Simulation summary

At the HSE06 level, Li$_{3}$BN$_{2}$ (P4$_{2}$/mnm) (pressure: 5 GPa) (remark: without LO-TO splitting) shows a maximum zone-center phonon frequency (no LO-TO splitting) of 1772 cm^-1. According to PBEsol, Ga$_{6}$AlAs$_{7}$ (R3m) (remark: without LO-TO splitting) has a maximum zone-center phonon frequency (no LO-TO splitting) of 370 cm^-1. At the r2SCAN level, YScN$_{2}$ (Pmmn) (remark: without LO-TO splitting) shows a maximum zone-center phonon frequency (no LO-TO splitting) of 590 cm^-1. At the PBEsol level, CaMg$_{2}$Hg$_{2}$ (I4/mmm) (fixed CaMg$_{2}$Au$_{2}$ cell) (remark: without LO-TO splitting) shows a maximum zone-center phonon frequency (no LO-TO splitting) of 308 cm^-1.